- SrMgZnN2 (space group P2/c, No. 13), 2 + 2 superlattice: PBE average bond length from Mg to its 4 closest atoms 2.172 angstrom, average bond length from Zn to its 4 closest atoms 2.188 angstrom
- Sn2SSe3 (space group P3m1): HSE06@PBE calculated bandgap 1.1 eV
- In2AlGaSSe3 (space group P3m1), 2 + 2 superlattice: HSE06@PBE calculated bandgap 1.3 eV
- La2AlGaO6 (space group P4/mmm), 2 + 2 superlattice: PBEsol volume per atom 11 A^3/atom
- tetragonal rutile stannic oxide: HSE06 calculated bandgap 2.8 eV [expt.: band gap = 3.6 eV (tetragonal)]
- GaS, sheet, two layers, turned 180°, S over S: PBE+D3(BJ) E_vac − E_VBM 6.0 eV
- ordered NiSi0.75Ge0.25 (space group Pm, No. 6): PBE volume per atom 13 A^3/atom
- lanthanum digermanide (space group P6/mmm, No. 191): PET-OMat-S (machine-learned potential) volume per atom 24 A^3/atom